[PBE0] corundum (Al2O3), vacancy–Mg defect pair (VAl–MgAl) (remark: Mg_Al–v_Al can rearrange into a lower defect; v_Al can rearrange into a lower defect): Eb for Mg(Al)^{-} + V(Al)^{0} ⇌ (Mg(Al)-V(Al))^{-} (isolated defects minus complex) = 0.23 eV, Eb for Mg(Al)^{-} + V(Al)^{-} ⇌ (Mg(Al)-V(Al))^{2-} (isolated defects minus complex) = -0.08 eV, Eb for Mg(Al)^{-} + V(Al)^{2-} ⇌ (Mg(Al)-V(Al))^{3-} (isolated defects minus complex) = -0.29 eV